Simulation summary

amorphous InGaZnO_x (In/Ga/Zn molar ratio 1/2/1), O atom (neighbours Ga at 1.80 Å (which has 4 O), Ga at 1.97 Å (5 O), Zn at 2.03 Å (4 O), Zn at 2.49 Å (5 O); 2.17 Å from the defect) at an O vacancy (charge +2; the missing O was bonded to 2 Ga and 2 Zn; nearest metals Ga at 2.1 Å, Zn at 2.2 Å, Zn at 2.5 Å, Ga at 2.6 Å and Ga at 3.4 Å) by HSE06 on r2SCAN geometries (remark: such values missed their lab check; a learned potential made the glass) => NQCC C_Q for ¹⁷O 4.38 MHz, EFG asymmetry parameter η 0.60
freestanding (101)-oriented tetragonal ZrO₂ (P42/nmc) thin film with a thickness of 6 cation layers, indexed using lattice constants 3.6 × 3.6 × 5.2 Å, uncoated, 1 V_O and 2 Zr-site In per lateral cell of 45 Å², dopants confined to the second cation plane from the top by r2SCAN on r2SCAN+rVV10 geometries (remark: not checked against measurements) => solution energy per In, taking up bixbyite In₂O₃ and giving off monoclinic ZrO₂ 0.241 eV per In, change in E_vac(dopant side) − E_vac(far side) due to doping -0.90 eV
Ni₂Al₃ (P3̄m1), interstitial N (Nᵢ) diffusion, direction of maximum diffusivity, lying in (001), in 1 bar NH₃ + 1 bar H₂, extrapolated from the dilute limit ignoring compound formation by RPBE + harmonic transition-state theory on rescaled r2SCAN geometries and vibrations (remark: not checked against measurements; the lowest interstitial has a host atom off its site, which may take a high barrier to reach; in the undisturbed crystal it would dissolve less, bind to vacancies more strongly and perhaps move faster; the barrier within one plane is at rougher settings; one hop wasn't confirmed by a DFT saddle, so a barrier may be higher; reaching this path from the most stable site may cost more) => log10 P (permeability in atoms/m/s, T = 100 °C) -5.9, log10 P (permeability in atoms/m/s, T = 400 °C) 7.0, log10 P (permeability in atoms/m/s, T = 800 °C) 13.2
AlEt3 adsorbed on bare GaAs(110), coverage 0.74 per nm², intact by r2SCAN+rVV10 (remark: partly dissociated, with a bond stretched by over 18%) => adsorption-induced deformation energy of the surface 0.65 eV, energy cost of distorting the adsorbate from its free geometry to its adsorbed geometry 2.55 eV, adsorbate-surface interaction energy relative to the deformed fragments -4.79 eV, nonlocal correlation contribution to the adsorption energy (dispersion) -0.54 eV